| Compound | System | Functional | Ground-state Bader charge of F [e] | F Bader charge (core-hole state, incl. hole charge) [e] | Screening electrons gained by the adsorbate with the core hole (Bader count, which overstates charge transfer) |
|---|---|---|---|---|---|
| (0001)-oriented α-Al₂O₃ with its surface hydroxylated to 15.3 bridging OH per nm² | F atom (bonded to Zr; accepting an H bond from O; one of 3 alike) of intact adsorbed ZrF4, coverage 0.73 × 10¹⁴ cm⁻² | r2SCAN on r2SCAN+rVV10 geometries | -0.74 | 0.01 | 0.15 |